cubic Fe (iron) (Fm-3m, No. 225), uniaxially strained by +0.5% along [111] / r²SCAN / N(E) within ~0.2 eV of EF 0.801 states/eV per atom / Fermi velocity averaged over the Fermi surface 4.496 10⁵ m/s / spin polarization near EF -66.75 %
orthorhombic Fe7Ni (Pmmm, No. 47), -2.25% isotropic strain within the (001) plane / r²SCAN+rVV10 / N(E) within ~0.2 eV of EF 0.513 states/eV per atom / spin polarization near EF -49.18 % / highest spin moment of any atom 3.006 μ_B
tetragonal MgTaPt6 (P4/mmm, No. 123) / PBEsol+SOC / N(E) within ~0.2 eV of EF 0.514 states/eV per atom
Hf4CN (I-4m2) / N12 / N(E) within ~0.2 eV of EF 0.394 states/eV per atom